SrAg2SnSe4 (I222), electrons by HSE06 with spin–orbit coupling => maximum power factor divided by relaxation time at 300 K 6.7 ×10¹⁰ W/(m K² s), maximum power factor divided by relaxation time at 600 K 18 ×10¹⁰ W/(m K² s), maximum power factor divided by relaxation time at 900 K 21 ×10¹⁰ W/(m K² s)